DFT results

Formula; Case; Method; Remark; Result
amorphous HfO2 with 6.7 OH per nm²; "C atom (bonded to 2 H, N and C; one of 2 alike) of intact adsorbed SiH3(NEt2), coverage 0.84 per nm²"; PBEsol ΔSCF on r²SCAN+rVV10 geometries; "its lab check passed, but had no case like this; one small patch, and a learned potential made the glass"; core-level C 1s binding energy (from the vacuum level of the adsorbate-free surface, calibrated to one measured line) 290.34 eV
a-SiO2 (4.1 OH/nm²); "band of the bend of OH bonded to Si (mixed with the Si-O stretch of OH bonded to Si; motion of the slab's own bonds; the 3rd highest in wavenumber of 3 such; 2 modes per cell) at the reacting site before the step O-H* + SiH3(NiPr2) → O-SiH3* + HNiPr2, 1.5 nm² supercell"; rev-vdW-DF2; "not checked against measurements; one small patch, and a learned potential made the glass"; infrared intensity (per cell, field normal to the surface) 85 km/mol